Calculated properties

Task: estimate the DFT (r2SCAN) result for the monoclinic Ca2Pt2In (010) surface [C2/c] (8.5 Å thick).
Answer: mean distance to the nearest neighbour 2.733 Å, distance between the film's outermost nuclei 7.362 Å and shortest distance between two atoms 2.593 Å

Q: What does DFT (PBEsol) give for the orthorhombic MgY3Ir3Zn2 (010) surface [Amm2] (12.2 Å thick)?
A: The surface energy is 1.6 J/m².

Task: estimate the PET-MAD-S 1.6 (machine-learned potential) result for the tetragonal PtAuAgZn (110) surface [P4mm] (8.1 Å thick).
Answer: surface energy 1.3 J/m²

Q: What does DFT (r2SCAN) give for the hexagonal Ti6PtGe2 (10-10) surface [P-62m] (12.4 Å thick)?
A: The work function is 4.1 eV.

Q: What does HSE12s give for the tetragonal LaTiGe (100) surface [P4/nmm] (10.3 Å thick)?
A: The density of states within about 0.2 eV of the Fermi level is 0.523 states/eV per atom, the spin polarisation near the Fermi level is -41.13 % and the largest spin moment on one atom is 1.121 μB.

Task: estimate the DFT (r2SCAN) result for a (110) film of Fe4PtNi (about 8 Å thick (on the ordered crystal's own axes), with Cu for the outermost Fe).
Answer: net moment 1.2 μB per atom

Task: estimate the PET-OMat-S (machine-learned potential) result for hexagonal YCuAl [P-62m].
Answer: volume 19 Å³ per atom

Q: What does hybrid DFT (HSE06) give for monoclinic Ba2SrCaTe4 [P2/m]?
A: The calculated band gap is 2.3 eV.

Q: What does r2SCAN+rVV10 give for the Rh_Y defect in zircon-type YVO4 (1 of 6 replaced)?
A: The calculated widest gap near the Fermi level is 1.169 eV and the calculated gap between filled and empty levels is 1.169 eV.
As measured, undoped YVO4 (I41/amd) has a band gap of 3.5 eV (host of activated phosphor).

Task: estimate the PET-OMAD-S (machine-learned potential) result for the neutral Vac_Ca defect (16-fold site) in rhombohedral Ca3PtZn8 [R-3m] (pure-element reservoirs, 48-atom supercell).
Answer: defect formation energy 1.9 eV

Task: estimate the hybrid DFT (HSE06) result for monoclinic InAu5Sb2 [P21/m] (remark: doubtful: it includes the strain energy of another functional's geometry).
Answer: energy of formation 0.0 eV per atom

Task: estimate the hybrid DFT (HSE06) result for a thin (101)-oriented layer of SrRuGa (film thickness ~8 Å, plane indexed on the ordered lattice, Sn replacing the outermost Ga atoms).
Answer: calculated band gap 0.0 eV